Computed values

Compound  Symmetry  Method  R at λ = 450 nm [%]  R at λ = 550 nm [%]  R at λ = 633 nm [%]  R at λ = 650 nm [%]
Pd<sub>2</sub>CuAu  R-3m  DFT-r2SCAN  58  64  66  67
BaMg<sub>2</sub>Ir  Cmcm  DFT-r2SCAN  51  50  55  55
BaAu<sub>3</sub>Ga  I4mm  DFT-r2SCAN  60  64  52  48
MgHf2ZrN  P4/mmm  DFT-r2SCAN  51  47  51  51
Y6ScS8  Fm-3m  DFT-r2SCAN  4  23  61  66
NiPdBi2  P-3m1  DFT-r2SCAN  61  62  63  64
Mg<sub>4</sub>AgIn<sub>7</sub>  C2/m  DFT-r2SCAN  88  87  86  85
Ca<sub>2</sub>Ru<sub>2</sub>GeSi  P4mm  DFT-r2SCAN  35  46  43  43
Ca2LaNi2  C2/c  DFT-r2SCAN  50  52  55  56
Cu<sub>8</sub>Ag  Immm  DFT-r2SCAN  57  67  72  74
LaNi<sub>2</sub>Au<sub>3</sub>  Imm2  DFT-r2SCAN  44  54  57  57
ordered Cu<sub>2</sub>In<sub>0.5</sub>Al<sub>0.5</sub>  F-43m  DFT-r2SCAN  69  73  75  76
Rh<sub>2</sub>ZnSn  Fm-3m  DFT-r2SCAN  43  49  47  46
trinickel silicide  Pmmn  DFT-r2SCAN  53  59  60  61
Y<sub>4</sub>AuZn<sub>3</sub>  P4/mmm  DFT-r2SCAN  45  47  50  51
Pu2H3Cl  P-3m1  DFT-r2SCAN  22  31  33  32
ScZrNiZn  F-43m  DFT-r2SCAN  45  43  38  39
Ag<sub>2</sub>BiSbSe<sub>4</sub>  I-4m2  DFT-r2SCAN  61  56  58  57
uranium borocarbide  Cmcm  DFT-r2SCAN  41  50  55  55
Mg2Pd3Ga  Cmmm  DFT-r2SCAN  40  57  71  74
Sc<sub>2</sub>IrCu  P4/mmm  DFT-r2SCAN  36  41  50  51
Au6ZnGa2  C2/m  DFT-r2SCAN  69  77  80  80
Y<sub>2</sub>Au<sub>2</sub>Bi  P4/mbm  r2SCAN+rVV10  56  56  60  61
TiRhZn<sub>2</sub>  Pmmn  DFT-r2SCAN  52  53  56  58
La<sub>2</sub>PdPt<sub>3</sub>Sb<sub>4</sub>  P-4m2  DFT-r2SCAN  47  52  49  48
NdCo2B2  P21/c  DFT-r2SCAN  45  53  57  57
Sr<sub>3</sub>Zn<sub>8</sub>  Immm  DFT-r2SCAN  66  71  76  77
Ba2RhPtGe  P4/nmm  DFT-r2SCAN  39  33  35  34
Fe<sub>6</sub>Ga<sub>2</sub>C  P4/mmm  DFT-r2SCAN  46  49  53  54
Pt<sub>3</sub>AuB  R-3m  DFT-r2SCAN  46  54  60  62
ScNi<sub>2</sub>Au  P4/mmm  DFT-r2SCAN  59  60  65  67
Ca<sub>2</sub>Cu<sub>3</sub>Ge<sub>2</sub>  C2/m  DFT-r2SCAN  51  56  58  58